Computed values

1. wurtzite AlN, Hf_Al-Mg_Al pair, charge +1, spin 1/2, about Cs symmetry, nucleus: Al with 4 N at 1.89 to 1.90 Å, 2.85 Å from the atom with the most spin: HSE06 (remark: the isotropic part lacks core polarization) principal ²⁷Al hyperfine value (smallest in size) 8.76 MHz, principal ²⁷Al hyperfine value (middle in size) 8.76 MHz, principal ²⁷Al hyperfine value (largest in size) 10.1 MHz
2. alpha-Al₂O₃, Ca_Al-Zr_Al pair, charge +2, spin 1, about C1 symmetry, nucleus: Al with 6 O at 1.79 to 2.16 Å, 2.16 Å from the atom with the most spin: HSE06 (remark: the isotropic part lacks core polarization) principal ²⁷Al hyperfine value (smallest in size) -11.6 MHz, principal ²⁷Al hyperfine value (middle in size) -12.3 MHz, principal ²⁷Al hyperfine value (largest in size) -12.6 MHz